First-principles data

Compound & Case & Method & Remark & Result \\
\hline
amorphous In-Ga-Zn oxide (In:Ga:Zn = 5:1:3) & O atom (of those within 4 Å) whose 1s level changes most at an O vacancy (charge 0) & LAK with a full core hole on r²SCAN geometries & such values missed their lab check; a learned potential made the glass; some sites may ionize in a larger cell; some sites aren't minima in HSE06 & shift of the intensity-weighted mean energy of the oxygen K-edge absorption from the same atom's defect-free value, averaged across 21 sites -0.03 eV; shift in the centre of gravity of the O K-edge absorption with respect to the same atom in the absence of the defect, minimum across 21 sites -0.39 eV; shift of the intensity-weighted mean energy of the oxygen K-edge absorption from the same atom's defect-free value, maximum over 21 sites 0.21 eV; variability (1 SD) of the shift in the intensity-weighted mean energy of the O K-edge absorption across 21 sites 0.18 eV; O K-edge absorption centroid shift relative to the same atom without the defect, averaged over the 6 sites coordinated by 2 In and 1 Ga 0.00 eV; O K-edge absorption centroid shift relative to the same atom without the defect, averaged over the 5 sites coordinated by 3 In and 1 Zn -0.08 eV \\
amorphous In-Zn mixed oxide with a molar In-to-Zn ratio of 1:2 & O atom (of those within 4 Å) whose 1s level changes most at an O vacancy (charge +2) & r²SCAN with half a core hole & such values missed their lab check; a learned potential made the glass; some sites aren't minima in HSE06; some sites include a lasting rearrangement of the glass & O K-edge absorption centroid shift relative to the same atom without the defect, averaged over the 10 sites coordinated by 1 In and 3 Zn -0.24 eV; O K-edge XAS centroid shift versus the same atom in the defect-free cell, averaged over 5 sites with 4 Zn neighbours -0.19 eV \\